| compound | space group | system | theory | computed Eg (direct) [eV] |
|---|---|---|---|---|
| Ca4Ti3O10 | I4/mmm | - | DFT-r2SCAN | 2.748 |
| HfBa₂STe₂Se | No. 71 | biaxially strained by +1.6% in the (010) plane, cell otherwise fixed | GLLB-SC | 1.039 |